Calculated properties

- an O vacancy with added H and OH near the interface of SiO2 on Si(001) (model 3), 1.8 Å into the amorphous SiO2 from interface 1: HSE06 (remark: one site in one model; a lower structure may be missing; its depth differs with its charge; not checked against measurements) binding energy (positive if bound) relative to a free H atom and a free OH radical (charge 0 before and after) 6.71 eV, binding energy (positive if bound) relative to a free H atom and a free OH radical (Fermi level at the VBM of Si) 6.71 eV, binding energy (positive if bound) relative to a free H atom and a free OH radical (Fermi level at mid-gap of Si) 6.71 eV, binding energy (positive if bound) relative to a free H atom and a free OH radical (Fermi level at the CBM of Si) 6.71 eV
- O vacancy with added H and OH near the interface of SiO2 on the polar faces of 4H-SiC, 0.9 Å into the amorphous SiO2 from interface 1, the Si face, (0001), of 4H-SiC against SiO2: HSE06 (remark: one site in one model; a lower structure may be missing; not checked against measurements) binding energy (positive if bound) relative to a free H atom and a free OH radical (charge +2 before and after) 8.72 eV, binding energy (positive if bound) relative to a free H atom and a free OH radical (charge +1 before and after) 8.65 eV, binding energy (positive if bound) relative to a free H atom and a free OH radical (charge 0 before and after) 6.28 eV, binding energy (positive if bound) relative to a free H atom and a free OH radical (Fermi level at the VBM of 4H-SiC) 8.72 eV, binding energy (positive if bound) relative to a free H atom and a free OH radical (Fermi level at mid-gap of 4H-SiC) 6.84 eV, binding energy (positive if bound) relative to a free H atom and a free OH radical (Fermi level at the CBM of 4H-SiC) 6.28 eV